Calculated properties

Compound; Symmetry; Case; experiment; Functional; Result
VMgO3; R-3, no. 148; -; -; r2SCAN+rVV10; "density 4.13 g/cm³; energy above competing phases 13 meV/atom; cohesive energy 5.90 eV/atom"
W3V2SiC4; P-6m2, no. 187; -; -; GGA-PBE; "density 11.18 g/cm³; energy above competing phases 78 meV/atom; cohesive energy 7.44 eV/atom; states at Fermi level 0.46 per eV per atom"
SrB2O4; C2/c; -; -; r2SCAN+rVV10; "density 3.41 g/cm³; cohesive energy 6.65 eV/atom"
La2Pt4Ge3P; P4mm; -; -; r²SCAN; "density 11.40 g/cm³; energy above competing phases 33 meV/atom; cohesive energy 5.62 eV/atom; states at Fermi level 0.50 per eV per atom"
Pt3IrHf4Si4; Pm, no. 6; no spin; -; r²SCAN; "density 13.95 g/cm³; cohesive energy 6.85 eV/atom; states at Fermi level 0.373 per eV per atom"
Fe2MnCoO6; R3, no. 146; -; -; r2SCAN+U; "density 5.40 g/cm³; energy above competing phases 47 meV/atom"
YLaF6; Pmn21, no. 31; -; -; r²SCAN; "density 5.39 g/cm³; energy above competing phases 22 meV/atom; cohesive energy 6.14 eV/atom"
LiAl3P2S2; P-4m2; -; -; r²SCAN; "density 2.20 g/cm³; energy above competing phases 22 meV/atom; cohesive energy 4.22 eV/atom"
NbMoN; P4/nmm; -; -; GGA-PBE; "density 8.97 g/cm³; energy above competing phases -15 meV/atom; cohesive energy 6.96 eV/atom; states at Fermi level 0.29 per eV per atom"
Pd2MnF6; P21, no. 4; -; -; r2SCAN+U; "density 5.16 g/cm³; energy above competing phases 43 meV/atom"
InO3H3; Cm, no. 8; -; InO3H3 (Im-3): density = 4.4 g/cm³; r2SCAN+rVV10; "density 4.06 g/cm³; energy above competing phases 79 meV/atom; cohesive energy 3.93 eV/atom"
P2O5; Fdd2, no. 43; -; "density = 2.72 g/cm³ (O-form, orthorhombic); P2O5 (phase not stated): cohesive energy = 4.9855 eV per atom (enthalpy of atomisation at 298 K)"; r²SCAN; "density 2.66 g/cm³; energy above competing phases 7 meV/atom; cohesive energy 5.11 eV/atom"
Hf5Rh2In4; Pbam; -; -; r²SCAN; "density 11.72 g/cm³; energy above competing phases -28 meV/atom; cohesive energy 5.31 eV/atom; states at Fermi level 0.24 per eV per atom"
Ru3Na6O10; P1, no. 1; -; -; r²SCAN; "density 4.38 g/cm³; cohesive energy 4.34 eV/atom"
CeFe5Al4; R-3m; -; -; GGA-PBE; "density 6.80 g/cm³; energy above competing phases 140 meV/atom; cohesive energy 4.47 eV/atom; states at Fermi level 0.64 per eV per atom"
Re3S2I3Br2; P-1; no spin; -; GGA-PBE; "density 5.16 g/cm³; cohesive energy 4.05 eV/atom"
Co7Na5F24; P-1, no. 2; -; -; r2SCAN+U; "density 3.61 g/cm³; energy above competing phases 37 meV/atom"
Cr2KSbO6; P6322, no. 182; -; -; r²SCAN; "density 4.17 g/cm³; energy above competing phases 471 meV/atom; cohesive energy 4.38 eV/atom"
Pb2Mn3H2P4O16; P21/c, no. 14; -; -; r²SCAN; "density 4.79 g/cm³; energy above competing phases -2 meV/atom; cohesive energy 5.04 eV/atom"
Fe4Cu3LiO12; Im-3, no. 204; -; -; r2SCAN+U; "density 5.27 g/cm³; energy above competing phases 83 meV/atom; states at Fermi level 0.16 per eV per atom"
alpha-VAgO3; C2/c, no. 15; -; VAgO3 (orthorhombic): density = 5200 kg/m³, or 5.2 g/cm³; r²SCAN; "density 4.76 g/cm³; energy above competing phases 5 meV/atom; cohesive energy 5.06 eV/atom"
TaLiO2; P63/mmc, no. 194; -; -; GGA-PBE; "density 9.39 g/cm³; energy above competing phases -8 meV/atom; cohesive energy 6.36 eV/atom"
Ti2Th3SiO12; C2/c, no. 15; -; -; r²SCAN; "density 7.31 g/cm³; cohesive energy 7.34 eV/atom"
BeLiH3; P-1, no. 2; -; -; r²SCAN; "density 0.78 g/cm³; energy above competing phases 1 meV/atom; cohesive energy 2.75 eV/atom"